Computed values

We ran HSE06 on r2SCAN geometries on an O atom (bonded to 3 In and 1 Ga; 3.42 Å from the defect) at interstitial H (charge -1; as a hydroxyl; nearest metals In at 2.4 Å, Ga at 2.4 Å, Ga at 2.5 Å, Ga at 2.8 Å and Ga at 3.1 Å) in In-Ga-O in the amorphous phase (In:Ga at. ratio 1:1) (remark: such values missed their lab check; a learned potential made the glass; it may ionize in a larger cell; metals trap two of the electrons, and in HSE06 such forms are almost never as stable as charge +1) and found that its oxygen-17 quadrupolar coupling C_Q is 3.22 MHz.
When an In atom (bonded to 5 O at 2.03 to 2.34 Å) in amorphous In$_2$O$_3$ (pristine, quenched model 5) is calculated with LAK on r2SCAN geometries (remark: such values missed their lab check, which had only other elements; a learned potential made the glass), the quadrupole coupling constant C_Q of ¹¹⁵In is -257 MHz.
We ran LAK on r2SCAN geometries on an O atom (bonded to 3 In; to 2 In and 1 Ga without the defect; 3.82 Å from the defect) at an O vacancy holding one H (charge -1; as H on metal; the missing O was bonded to 2 In and 2 Ga; nearest metals In at 1.6 Å, In at 2.0 Å, Ga at 2.2 Å, Ga at 3.0 Å and Ga at 3.3 Å) in In-Ga-O in the amorphous phase (In:Ga at. ratio 2:1) (remark: such values missed their lab check; a learned potential made the glass; it may ionize in a larger cell; metals trap two of the electrons, and in HSE06 such forms are almost never as stable as charge +1; includes a lasting rearrangement of the glass) and found that its oxygen-17 quadrupolar coupling C_Q is -2.51 MHz.
When Sn–O bond cleavage in Sn(OH)$_3$-OSn(OH)$_3$ (a cluster model of SnO$_2$) by HF in aqueous solution (pathway with the entering group first bound to the metal, at 1 M etchant with 6 more explicit waters) is calculated with PBE0-D3(BJ)/SMD//B3LYP-D4 (remark: this method missed its lab check; the vibrations don't confirm a saddle; the metal has fewer neighbors than in many solids, so may react far more easily than its film; the metal may hold too few waters; ωB97M-V's barriers on metals are below measured ones; forms with a further bridge, which can be much lower, were left out), the Gibbs free energy barrier at 25 °C (largest rise from the reactants or any preceding minimum) is 48.8 kJ mol⁻¹ and the base-10 logarithm of the per-bond Eyring rate in s⁻¹ at 25 °C and an etchant concentration of 1 mol L⁻¹ is 4.2.
When a Cl atom (bonded to Ti of the surface; one of 2 alike) of reacted SOCl2 (split into OS (on Ti) and 2 × Cl (on Ti)) on bare TiN(100) (coverage 0.86 per nm²) is calculated with r2SCAN ΔSCF on r2SCAN+rVV10 geometries (remark: not checked against measurements; other products may be lower), the Cl 2p3/2 binding energy shift relative to Cl bonded to S in gas-phase SOCl$_2$ (work function of the adsorbate-free surface added) is -5.90 eV, the Cl 2p3/2 BE shift, initial-state part (adsorbate-free surface WF added, reference: Cl bonded to S in gas-phase SOCl$_2$) is -3.70 eV and the Cl 2p3/2 BE shift due to final-state effects, referenced to Cl bound to S in SOCl$_2$ vapor (WF of the adsorbate-free surface added to the BE) is -2.20 eV.
We ran r2SCAN ΔSCF on r2SCAN+rVV10 geometries on a surface Al atom (bonded to 3 O and Cl, and to O of the adsorbate; 1.8 Å below the adsorbate-free surface's top heavy atom) beside the adsorbed product of the step O-H* + AlMe2(OiPr) → O-AlMe(OiPr)* + CH4 on chlorinated α-Al2O3(0001), with 5.1 terminal Cl and 5.1 bridging OH per nm² (coverage 0.73 per nm²) (remark: its lab check passed, but had no case like this; the product may have lower forms) and found that its XPS chemical shift of Al 2p3/2 from the substrate component is 0.37 eV, its initial-state term of ΔE$_B$(Al 2p3/2) relative to the substrate line is 0.30 eV and its Al 2p3/2 XPS shift due to final-state effects, measured from the substrate's own peak is 0.07 eV.
When an O atom (in C4H13N2OTi; bonded to H and Ti; donating an H bond to O) of the adsorbed product of the step O-Ti(NMe2)3* + H2O → O-Ti(NMe2)2(OH)* + HNMe2 (earlier: Ti(NMe2)4 binds at O-H and loses NMe2 as HNMe2) on amorphous InGaZnO$_4$ with 6.9 OH groups/nm² (adsorbed at an areal density of 0.86/nm²) is calculated with r2SCAN ΔSCF on r2SCAN+rVV10 geometries (remark: not checked against measurements; one small patch, and a learned potential made the glass; the surface is metastable, as it has a lower form; the product may have lower forms), the O 1s core-level shift with respect to O bound to 2 H atoms in gaseous H$_2$O is -4.45 eV, the O 1s CLS in the initial-state approximation, relative to O bonded to 2 H in an isolated H$_2$O molecule is -0.85 eV and the final-state relaxation contribution to the O 1s chemical shift from oxygen bonded to 2 hydrogen atoms in the free H$_2$O molecule is -3.60 eV.
We ran LC-ωPBE-D3(BJ)/SMD//B3LYP-D4 with no outer waters on the aqueous conversion of [Ti(C6H4O2)(OH)(H2O)4]⁺ (pentagonal bipyramidal, singlet, ligand bound by 2 phenolic O) to [Ti(C6H5O2)(OH)2(H2O)3]⁺ (octahedral, singlet, ligand bound by 1 phenolic O, protonated at phenolic O) (balanced by liquid water; ligand, in any protonation state: catecholate) (remark: not checked against measurements) and found that its standard Gibbs energy change (ΔG°, 25 °C) is -14.7 kJ mol⁻¹.
We ran rev-vdW-DF2 on r2SCAN+rVV10 geometries on one He atom in SiOₓ (amorphous, x = 1.75, cell formula Si$_{40}$O$_{70}$) (lowest-energy interstitial site of one cell, centre 3.13 Å from the nearest pristine host atom, shortest contact with the host He···O 3.12 Å) (remark: not checked against measurements; the glass is a bond-switching model) and found that its energy of solution from the gas phase (negative if energetically favourable) is -0.06 eV.
When the reaction Co(iPr-amd)2* → Co(iPr-amd)* + iPr-amd* on Co/Si-terminated CoSi(100) precovered with 20.5 Co per nm² (1.56 nm² cell, iPr-amd: N,N'-diisopropylacetamidinate) is calculated with rev-vdW-DF2 (remark: this method missed its lab check on clean surfaces' barriers; the clean surface was searched harder than the layer; only an estimate, as no saddle converged; the clean surface's value is doubtful), the transition-state destabilisation relative to the clean surface, both energies referenced to the gas (positive = less stable) is 0.35 eV.
When loss of SiH$_3$ from adsorbed Si$_3$H$_8$, giving SiH$_3$SiH$_2$* and SiH$_3$*, on Si-terminated TaSi$_2$(10-12) already carrying 7.9 CH$_3$ per nm² (1.53 nm² surface supercell) is calculated with RPBE//rev-vdW-DF2 (remark: the layer has a lower arrangement that the search missed; the surface itself rearranges; counts from the reactant's rearranged layer; the top may be too high, as its layer is in a higher form than the reactant's; any barrier to entering the layer is left out; further bonds break past the saddle), the E$_{TS}$ relative to the gas-phase reactant is 2.52 eV.
When a Sr–vacancy defect pair (Sr$_\text{Hf}$–V$_\text{O}$) in ordered Hf$_{0.5}$Zr$_{0.5}$O$_2$ [Pc] (polar orthorhombic polymorph, (001) planes occupied alternately by hafnium and zirconium, defect of net charge -2 at the oxygen position 2.04 to 2.13 Å from 2 Hf and 2.17 Å from 1 Zr) is calculated with DFT-r2SCAN (remark: the vacancy's electrons may be shared out unevenly), the Bader effective charge of an individual O atom at a distance of 3.0 Å from the defect center is -1.35 e, the avg. Bader charge (2 O sites, 3.1 Å from defect center) is -1.34 e, the Bader effective charge of an individual O atom at a distance of 3.3 Å from the defect center is -1.36 e, the Bader effective charge of an individual Zr atom at a distance of 3.4 Å from the defect center is 2.62 e, the avg. Bader charge (3 O sites, 3.4 Å from defect center) is -1.35 e and the Bader effective charge of an individual O atom at a distance of 3.7 Å from the defect center is -1.36 e.
We ran ωB97X-D3(BJ) on the B(CH$_3$)$_2$(NH$_2$) + NH$_3$ → B(CH$_3$)(NH$_2$)$_2$ + CH$_4$ protolysis transition state in the gas phase (singlet-state reaction) and found that its bond-forming H···C distance is 1.42 angstrom and its H–C Mayer bond order (forming bond) is 0.41.
We ran DFT-r2SCAN on Au on Si's site near the interface of SiO2 on Si0.75Ge0.25(001) strained to Si (3.6 Å into the Si0.75Ge0.25 from interface 1) (remark: one site in one model) and found that its 0/-1 CTL relative to the Si$_{0.75}$Ge$_{0.25}$ VBM is 0.03 eV.
When the reaction Me-amd* → CH3CNCH3* + CH3N* on Al/Cu-terminated θ-CuAl2(101) (Me-amd: N,N'-dimethylacetamidinate) is calculated with optB88-vdW//rev-vdW-DF2 (remark: not checked against measurements), the surface reaction energy ΔE, each adsorbate in its own cell is -0.18 eV.
We ran r2SCAN+rVV10 on the etch step (*N)2(*NH)SiH + HCl(g) → (*N)2(*NH)SiCl + H2(g) (HCl replacing H) on β-phase Si$_3$N$_4$(0001) with 6.0 Si-H and 6.0 NH per square nanometre (1.50 nm² supercell) and found that its Si-Cl distance at the transition state (a bond that the reaction forms) is 2.63 Å, its H-H distance at the transition state (a bond that the reaction forms) is 0.86 Å, its scissile Cl–H bond length in the transition structure is 1.79 angstrom, its scissile Si–H bond length in the transition structure is 1.74 angstrom and its transition-state imaginary frequency ν‡ (lower limit) is 533 cm^-1.